Calculated properties

Formula; Symmetry; System; Method; Result
Mg2Zn2S3Se; P3m1; -; DFT-PBEsol; electron band mass 0.18 m₀
HfRhGe; P-62m; uniaxial [0001] strain of +1%; DFT-r2SCAN; cell volume per atom 16.3 Å3/atom
Au3Cu5Sn8; Pm; -; r²SCAN+SOC; density of electronic states g(E) within roughly 0.4 eV on either side of the Fermi level 0.307 states/eV per atom
GeSSe; P3m1; -; PET-OMAD-S+D3(BJ) (machine-learned potential); "modulus of rigidity (Hill average) 24.79 GPa; E_Hill 63.38 GPa; elastic stiffness coefficient c11 139.5 GPa; elastic stiffness coefficient c12 52.23 GPa; elastic stiffness coefficient c13 22.73 GPa; elastic stiffness coefficient c33 41.99 GPa"